amorphous InGaZnO4 of low density (5.24 g/cm³), O atom (bonded to 2 In and 1 Ga; 2.98 Å from the defect) at an O vacancy holding one H (charge +1; as H on metal; the missing O was bonded to 2 In and 2 Zn; nearest metals In at 2.2 Å, Zn at 2.3 Å, Zn at 3.2 Å, In at 3.3 Å and Ga at 3.5 Å) by HSE06 on r2SCAN geometries (remark: such values missed their lab check; a learned potential made the glass; includes a lasting rearrangement of the glass) => ¹⁷O C_Q 5.71 MHz